DFT results

[DFT (r2SCAN)] La2Co3Ga in Fmmm, No. 69: Co–Co nearest-neighbor distance = 2.24 Å, nearest-neighbour bond length d(Co–Ga) = 2.46 Å, nearest-neighbour bond length d(La–Co) = 3.08 Å, nearest-neighbour bond length d(La–Ga) = 3.20 Å
[DFT (r2SCAN)] elpasolite Cs2NaLaF6 in Fm-3m, No. 225: nearest-neighbour bond length d(Na–F) = 2.30 Å, nearest-neighbour bond length d(La–F) = 2.32 Å, nearest-neighbour bond length d(Cs–F) = 3.27 Å
[r2SCAN+U] Ba5Ti4TaO15 in Cmmm, No. 65: nearest-neighbour bond length d(Ti–O) = 1.91 Å, nearest-neighbour bond length d(Ta–O) = 1.98 Å, nearest-neighbour bond length d(Ba–O) = 2.77 Å
[DFT (r2SCAN)] YPt2Al2 in P4/nmm, No. 129: nearest-neighbour bond length d(Pt–Al) = 2.45 Å, nearest-neighbour bond length d(Y–Pt) = 3.15 Å
[DFT (r2SCAN)] NaB3S5 in P1, No. 1: nearest-neighbour bond length d(B–S) = 1.77 Å, nearest-neighbour bond length d(Na–S) = 2.92 Å
[DFT (r2SCAN)] Ba4Ag3Au in Pm, No. 6: Ag–Ag nearest-neighbor distance = 2.94 Å, nearest-neighbour bond length d(Ag–Au) = 3.03 Å, nearest-neighbour bond length d(Ba–Ag) = 3.42 Å, nearest-neighbour bond length d(Ba–Au) = 3.44 Å
[DFT (r2SCAN)] ScPd2Al2 in C2/m: nearest-neighbour bond length d(Pd–Al) = 2.51 Å, nearest-neighbour bond length d(Sc–Pd) = 2.79 Å
[DFT (r2SCAN)] Ca3N4 in C2/m: N–N nearest-neighbor distance = 1.14 Å, nearest-neighbour bond length d(Ca–N) = 2.33 Å
[DFT (r2SCAN)] La3ZnGa in Fmmm, No. 69: Zn–Zn nearest-neighbor distance = 2.51 Å, nearest-neighbour bond length d(La–Ga) = 3.14 Å, La–La nearest-neighbor distance = 3.20 Å
[r2SCAN+U] BaCdPuO5 in C2/c: nearest-neighbour bond length d(Pu–O) = 1.95 Å, nearest-neighbour bond length d(Cd–O) = 2.13 Å, nearest-neighbour bond length d(Ba–O) = 2.71 Å
[r2SCAN+U] RaSrCo2O6 in Amm2, No. 38: nearest-neighbour bond length d(Co–O) = 1.87 Å, nearest-neighbour bond length d(Sr–O) = 2.81 Å, nearest-neighbour bond length d(Ra–O) = 2.82 Å
[DFT (r2SCAN)] AuRuF6 in R-3, No. 148: nearest-neighbour bond length d(Ru–F) = 1.89 Å, nearest-neighbour bond length d(Au–F) = 2.38 Å
[r2SCAN+U] GaCrSnO6 in P4_2nm, No. 102: nearest-neighbour bond length d(Cr–O) = 1.85 Å, nearest-neighbour bond length d(Ga–O) = 1.96 Å, nearest-neighbour bond length d(Sn–O) = 2.02 Å
[r2SCAN+rVV10] CuInCrTe3 in P2_1/m, No. 11: Cu–Cu nearest-neighbor distance = 2.58 Å, nearest-neighbour bond length d(Cu–Te) = 2.60 Å, nearest-neighbour bond length d(Cr–Te) = 2.74 Å, nearest-neighbour bond length d(In–Te) = 3.17 Å
[DFT (r2SCAN)] Ta6Nb3Ru in P21/m: nearest-neighbour bond length d(Ta–Ru) = 2.72 Å, nearest-neighbour bond length d(Ta–Nb) = 2.79 Å, Ta–Ta nearest-neighbor distance = 2.82 Å
[DFT (r2SCAN)] BaLa2FeS5 in I4/mcm, No. 140: nearest-neighbour bond length d(Fe–S) = 2.27 Å, nearest-neighbour bond length d(La–S) = 2.83 Å, nearest-neighbour bond length d(Ba–S) = 3.38 Å